Calculated properties

With GGA-PBEsol, we obtain for brownmillerite Sr$_{2}$In$_{2}$O$_{5}$ (+2.4% (100) biaxial strain, out-of-plane dimension fixed) a strain-induced change in total energy of 12.72 meV/atom and a ⟨σ$_{∥}$⟩ (tension positive) of 5.184 GPa.
Calculations on indium orthotantalate in Cmmm (shear strain of +3% between the [010] and [100] directions) with PET-OMat-S (machine-learned potential) yield a strain-induced change in total energy of 1.047 meV/atom and a shear stress σ$_{s}$ of 0.938 GPa.
With GGA-PBEsol, we obtain for ZnGaAsS in R3m (+2.25% equibiaxial strain in (0001)) a strain-induced change in total energy of 9.054 meV/atom and a ⟨σ$_{∥}$⟩ (tension positive) of 3.301 GPa.
Calculations on FeSi-type PdAl (-1% equibiaxial strain in (001)) with MEAM (force field) yield a strain-induced change in total energy of 1.891 meV/atom and a ⟨σ$_{∥}$⟩ (tension positive) of -2.272 GPa.